Simulation summary

| compound | symmetry | method | interband ε2 at 0.5 eV | interband ε2 at 0.75 eV | interband ε2 at 1 eV | interband ε2 at 1.25 eV | interband ε2 at 1.5 eV | interband ε2 at 2 eV |
|---|---|---|---|---|---|---|---|---|
| HfCuGe | P63/mmc | r²SCAN | 19 | 22 | 21 | 21 | 23 | 22 |
| Zn2Ga3Al | Cmmm | r²SCAN | 48 | 19 | 34 | 43 | 36 | 23 |